| compound | space group | system | theory | remark | result |
|---|---|---|---|---|---|
| α-Ta (100) grown on hexagonal Co (10-11) | - | - | r²SCAN+rVV10 | - | work of separation (WoS) 4.34 J m⁻²; shortest interatomic distance across the interface 2.39 angstrom; work function difference (Ta minus Co) -0.997 eV |
| trigonal PtS2 (0001) grown on orthorhombic Ag2GeS3 (100) | - | - | r²SCAN+rVV10 | - | work of separation (WoS) 0.290 J m⁻²; shortest interatomic distance across the interface 3.20 angstrom; interface dipole potential -0.0844 eV |
| rhombohedral RbLuO2 (10-14) grown on rhombohedral RbYS2 (10-14) | - | - | r²SCAN+rVV10 | - | work of separation (WoS) 0.606 J m⁻²; shortest interatomic distance across the interface 2.18 angstrom; interface dipole potential -1.25 eV |
| hexagonal MoS2 (0001)/B2 TlCl (100) stack | - | - | r²SCAN+rVV10 with HSE06 band edges | - | valence band offset ΔEv (positive if lower in TlCl) -0.393 eV; conduction band offset ΔEc (positive if lower in TlCl) -1.21 eV |
| Fm-3m NaBr(100) on I4/mmm Rb2HgO2(001), fit 2 | - | - | r²SCAN+rVV10 | - | work of separation (WoS) 0.216 J m⁻²; shortest interatomic distance across the interface 2.23 angstrom; interface dipole potential 1.23 eV |
| trigonal BaZnO2 (0001)/cubic MgAl2O4 (111) stack | - | - | r²SCAN+rVV10 with HSE06 band edges | - | valence band offset ΔEv (positive if lower in MgAl2O4) 1.02 eV; conduction band offset ΔEc (positive if lower in MgAl2O4) -2.27 eV |
| cubic ZnS (110)/tetragonal Ga2AsP (100) [zincblende (110)] stack | - | - | r²SCAN+rVV10 with HSE06 band edges | - | valence band offset ΔEv (positive if lower in Ga2AsP) -1.37 eV; conduction band offset ΔEc (positive if lower in Ga2AsP) 0.270 eV |
| cubic Cs2PtCl6 (110) grown on tetragonal SrS2 (112) | - | - | r²SCAN+rVV10 | - | work of separation (WoS) 0.300 J m⁻²; shortest interatomic distance across the interface 2.95 angstrom; interface dipole potential 0.994 eV |
| hexagonal LaZn5 (10-10) grown on cubic Ge (110) | - | - | r²SCAN+rVV10 | - | shortest interatomic distance across the interface 2.50 angstrom; interface dipole potential -0.746 eV |
| cubic SrF2 (110) covered by cubic SrHg (110), coincidence cell 2 | - | - | r²SCAN+rVV10 with HSE06 band edges | this method failed a lab check: a barrier's change between two metals on one substrate | n-SBH 1.16 eV; p-SBH 7.91 eV |
| Zn2Cr7Se3S6 | P-31m, no. 162 | (10-10) surface plane | DFT-r2SCAN | - | γ_surf 0.75 J m⁻² |
| B1 KF (100)/orthorhombic perovskite BaTiO3 (100) stack | - | - | r²SCAN+rVV10 with HSE06 band edges | - | valence band offset ΔEv (positive if lower in BaTiO3) -2.95 eV; conduction band offset ΔEc (positive if lower in BaTiO3) 1.94 eV |